1. normal-density amorphous SiO₂ generated by bond switching, one H2 molecule, at one cell's bottleneck, in a ring of 9 Si and 9 O atoms, centred 2.13 Å from the nearest atom of the undisturbed glass, closest contact H to O 2.24 Å, at the transition state: r²SCAN+rVV10 (remark: the glass is a bond-switching model) highest harmonic vibrational wavenumber of the guest in the rigid glass 4470 cm^-1, harmonic vibrational frequency of the guest's 2nd highest mode with the glass atoms frozen 740 cm^-1, 3rd highest harmonic frequency of the guest (host atoms fixed) 400 cm^-1, 4th highest harmonic frequency from the guest-only partial Hessian 310 cm^-1, 5th highest harmonic frequency from the guest-only partial Hessian 190 cm^-1
2. non-crystalline SiCN hydrogenated to 21 at.% H (cell formula Si₄₆N₃₂C₂₆H₂₈), one Ne atom, at one cell's lowest site, centred 2.21 Å from the nearest atom of the undisturbed glass, closest contact Ne to H 2.22 Å, at rest: r²SCAN+rVV10 (remark: the glass is a bond-switching model) highest harmonic vibrational wavenumber of the guest in the rigid glass 120 cm^-1, harmonic vibrational frequency of the guest's 2nd highest mode with the glass atoms frozen 100 cm^-1, 3rd highest harmonic frequency of the guest (host atoms fixed) 60 cm^-1
3. porous organosilica glass (SiCOH) with Me/Si = 2/3 (simulation cell: Si₂₇C₁₈O₄₅H₅₄), one Cl2 molecule, at one cell's lowest site, centred 3.02 Å from the nearest atom of the undisturbed glass, closest contact Cl to O 2.69 Å, at rest: r²SCAN+rVV10 (remark: the glass is a bond-switching model; for the intact gas, which may also react with the glass) highest harmonic vibrational wavenumber of the guest in the rigid glass 510 cm^-1, harmonic vibrational frequency of the guest's 2nd highest mode with the glass atoms frozen 100 cm^-1, 3rd highest harmonic frequency of the guest (host atoms fixed) 90 cm^-1, 4th highest harmonic frequency from the guest-only partial Hessian 60 cm^-1, 5th highest harmonic frequency from the guest-only partial Hessian 40 cm^-1, 6th highest harmonic frequency from the guest-only partial Hessian 30 cm^-1
4. a-SiN:H with 20 at.% H (Si₄₄N₆₂H₂₆ model), one H2O molecule, at one cell's bottleneck, centred 0.76 Å from the nearest atom of the undisturbed glass, closest contact H to H 1.76 Å, at the transition state: r²SCAN+rVV10 (remark: the glass is a bond-switching model; for the intact gas, which may also react with the glass; the gas reacts beyond the saddle) highest harmonic vibrational wavenumber of the guest in the rigid glass 3690 cm^-1, harmonic vibrational frequency of the guest's 2nd highest mode with the glass atoms frozen 3520 cm^-1, 3rd highest harmonic frequency of the guest (host atoms fixed) 1600 cm^-1, 4th highest harmonic frequency from the guest-only partial Hessian 790 cm^-1, 5th highest harmonic frequency from the guest-only partial Hessian 720 cm^-1, 6th highest harmonic frequency from the guest-only partial Hessian 440 cm^-1
5. SiCO glass without hydrogen (carbon content 9 at.%, represented by Si₄₂C₁₀O₆₄), one Kr atom, at one cell's lowest site, centred 3.46 Å from the nearest atom of the undisturbed glass, closest contacts Kr to O 3.47 Å and Kr to O 3.61 Å, at rest: r²SCAN+rVV10 (remark: the glass is a bond-switching model) highest harmonic vibrational wavenumber of the guest in the rigid glass 30 cm^-1, harmonic vibrational frequency of the guest's 2nd highest mode with the glass atoms frozen 20 cm^-1, 3rd highest harmonic frequency of the guest (host atoms fixed) 10 cm^-1
6. organosilicate glass (SiCOH) with one methyl group to three Si (modelled as Si30C10O55H30), one HCl molecule, at one cell's lowest site, centred 2.93 Å from the nearest atom of the undisturbed glass, closest contact H to O 1.93 Å, at rest: r²SCAN+rVV10 (remark: the glass is a bond-switching model) highest harmonic vibrational wavenumber of the guest in the rigid glass 2700 cm^-1, harmonic vibrational frequency of the guest's 2nd highest mode with the glass atoms frozen 460 cm^-1, 3rd highest harmonic frequency of the guest (host atoms fixed) 400 cm^-1, 4th highest harmonic frequency from the guest-only partial Hessian 100 cm^-1, 5th highest harmonic frequency from the guest-only partial Hessian 70 cm^-1, 6th highest harmonic frequency from the guest-only partial Hessian 50 cm^-1
7. borophosphosilicate glass with three B and two P to 14 Si (modelled as Si28B6P4O75), one CH4 molecule, at one cell's bottleneck, centred 2.88 Å from the nearest atom of the undisturbed glass, closest contact H to O 2.45 Å, at the transition state: r²SCAN+rVV10 (remark: the glass is a bond-switching model; bonds of the glass change; the gas only turns or shifts at the saddle; counted from a lower form of the glass) 7th highest harmonic frequency from the guest-only partial Hessian 1320 cm^-1, 8th highest harmonic frequency from the guest-only partial Hessian 1310 cm^-1, 9th highest harmonic frequency from the guest-only partial Hessian 1290 cm^-1, 10th highest harmonic frequency from the guest-only partial Hessian 300 cm^-1, 11th highest harmonic frequency from the guest-only partial Hessian 240 cm^-1, 12th highest harmonic frequency from the guest-only partial Hessian 220 cm^-1
8. amorphous phase of Si₃N₄, one Ne atom, at one cell's bottleneck, in a ring of 5 Si and 5 N atoms, centred 1.69 Å from the nearest atom of the undisturbed glass, closest contact Ne to N 2.07 Å, at the transition state: r²SCAN+rVV10 (remark: a learned potential made the glass) highest harmonic vibrational wavenumber of the guest in the rigid glass 580 cm^-1, harmonic vibrational frequency of the guest's 2nd highest mode with the glass atoms frozen 360 cm^-1
9. amorphous phase of Al₂SiO₅, one H2O molecule, at one cell's bottleneck, centred 1.8 Å from the nearest atom of the undisturbed glass, closest contact H to O 1.56 Å, at the transition state: r²SCAN+rVV10 (remark: a learned potential made the glass; bonds of the glass change; for the intact gas, which may also react with the glass) 7th highest harmonic frequency from the guest-only partial Hessian 370 cm^-1, 8th highest harmonic frequency from the guest-only partial Hessian 190 cm^-1
10. PSG with a cation fraction P/(P + Si) of 1/9 (model Si₃₂P₄O₇₄), one HCl molecule, at one cell's lowest site, centred 3.22 Å from the nearest atom of the undisturbed glass, closest contact H to O 1.96 Å, at rest: r²SCAN+rVV10 (remark: the glass is a bond-switching model; for the intact gas, which may also react with the glass) highest harmonic vibrational wavenumber of the guest in the rigid glass 2740 cm^-1, harmonic vibrational frequency of the guest's 2nd highest mode with the glass atoms frozen 440 cm^-1, 3rd highest harmonic frequency of the guest (host atoms fixed) 350 cm^-1, 4th highest harmonic frequency from the guest-only partial Hessian 110 cm^-1, 5th highest harmonic frequency from the guest-only partial Hessian 80 cm^-1, 6th highest harmonic frequency from the guest-only partial Hessian 30 cm^-1
11. a-C:H with 36 at.% H (modeled as C₉₆H₅₄), one HCl molecule, at one cell's bottleneck, in a ring of 27 C atoms, centred 1.48 Å from the nearest atom of the undisturbed glass, closest contact H to C 1.45 Å, at the transition state: r²SCAN+rVV10 (remark: the glass is a bond-switching model; for the intact gas, which may also react with the glass) highest harmonic vibrational wavenumber of the guest in the rigid glass 1980 cm^-1, harmonic vibrational frequency of the guest's 2nd highest mode with the glass atoms frozen 900 cm^-1, 3rd highest harmonic frequency of the guest (host atoms fixed) 520 cm^-1, 4th highest harmonic frequency from the guest-only partial Hessian 370 cm^-1, 5th highest harmonic frequency from the guest-only partial Hessian 240 cm^-1
12. non-crystalline SiCN hydrogenated to 39 at.% H (cell formula Si₃₆N₂₂C₂₈H₅₄), one NO molecule, at one cell's lowest site, centred 2.8 Å from the nearest atom of the undisturbed glass, closest contact N to H 2.51 Å, at rest: r²SCAN+rVV10 (remark: the glass is a bond-switching model; the search can miss sites where the gas takes an electron or reacts) highest harmonic vibrational wavenumber of the guest in the rigid glass 1960 cm^-1, harmonic vibrational frequency of the guest's 2nd highest mode with the glass atoms frozen 140 cm^-1, 3rd highest harmonic frequency of the guest (host atoms fixed) 90 cm^-1, 4th highest harmonic frequency from the guest-only partial Hessian 90 cm^-1, 5th highest harmonic frequency from the guest-only partial Hessian 60 cm^-1